## orthorhombic ordered Mg₁.₅Zn₁.₅PdAu₂ (No. 44)
r2SCAN results
remark: doubtful: the cell and its end members may not have kept one structure
ΔH_mix relative to MgPd₂Zn (I4/mmm) and MgAu₂Zn (I4/mmm): 2.942 meV per atom

## orthorhombic Mg₃Pd₅AuZn₃ (No. 44)
r2SCAN results
remark: doubtful: the cell and its end members may not have kept one structure
ΔH_mix relative to MgPd₂Zn (I4/mmm) and MgAu₂Zn (I4/mmm): 4.188 meV per atom